According to HSE06 hybrid DFT, the silicon–sulfur complex (Si<sub>Hf</sub>–S<sub>O</sub>) in m-HfO<sub>2</sub> (charge -1, spin 1/2, on the O site with 4 Hf at a mean 2.20 Å, about C1 symmetry, nucleus: Hf with 6 O at 2.03 to 2.21 Å and 1 S at 2.50 Å, 4.33 Å from the atom with the most spin) (remark: this charge is never the stable one; the isotropic part lacks core polarization) has a hafnium-177 hyperfine interaction tensor eigenvalue closest to zero of 37.8 MHz, a ¹⁷⁷Hf HFC principal value A<sub>ii</sub> (second largest in magnitude) of 40.5 MHz and a principal component of A(¹⁷⁷Hf) with the largest absolute value of 53.2 MHz.

According to HSE06 hybrid DFT, Al on Zr's site next to interstitial H in HfZrO4 [Pc] (polar orthorhombic phase, Hf and Zr in alternate (001) planes, charge -1, spin 1/2, about C1 symmetry, nucleus: Hf with 7 O at 2.06 to 2.24 Å, 3.45 Å from the atom with the most spin) (remark: hardly checked against measurements for such a metal; this charge is never the stable one; the isotropic part lacks core polarization) has a hafnium-177 hyperfine interaction tensor eigenvalue closest to zero of 27.5 MHz, a ¹⁷⁷Hf HFC principal value A<sub>ii</sub> (second largest in magnitude) of 29.5 MHz and a principal component of A(¹⁷⁷Hf) with the largest absolute value of 29.9 MHz.

At the HSE06 hybrid DFT level, the aluminum–aluminum complex (Al<sub>Si</sub>–Al<sub>Si</sub>) in hafnon (HfSiO<sub>4</sub>) (charge -1, spin 1/2, about Cs symmetry, nucleus: Hf with 8 O at 2.09 to 2.33 Å, 2.33 Å from the atom with the most spin) (remark: this charge is never the stable one; the isotropic part lacks core polarization) shows a hafnium-177 hyperfine interaction tensor eigenvalue closest to zero of -9.90 MHz, a ¹⁷⁷Hf HFC principal value A<sub>ii</sub> (second largest in magnitude) of -10.2 MHz and a principal component of A(¹⁷⁷Hf) with the largest absolute value of -11.6 MHz.